1. H(1 ML, fcc hollows)/Ru(0001) vs. amorphous SiO2 with 4.1 OH nm⁻², initial uptake of MoOCl4 with no inhibitor, partial pressure of the precursor: 10 Pa: transition-state theory on rev-vdW-DF2//r2SCAN+rVV10 (no better than guessing on published processes) (remark: this method missed its lab check on sticking probabilities; first steps on ideal surfaces, not a film's selectivity; one patch of a glass that a learned potential made; the limits are for a further step that takes 1 s or no time; the slab has a lower form; this approach missed its lab check on selectivity; uptake on H-covered Ru may be too low) lower limit of the decadic logarithm of the H-covered Ru/SiO2 uptake rate ratio at 250 °C -13.1, lower limit of the decadic logarithm of the H-covered Ru/SiO2 uptake rate ratio at 400 °C -12.6, lower limit of the decadic logarithm of the H-covered Ru/SiO2 uptake rate ratio at 550 °C -12.3, upper limit of the decadic logarithm of the H-covered Ru/SiO2 uptake rate ratio at 250 °C -1.9, upper limit of the decadic logarithm of the H-covered Ru/SiO2 uptake rate ratio at 400 °C -1.2, upper limit of the decadic logarithm of the H-covered Ru/SiO2 uptake rate ratio at 550 °C -0.7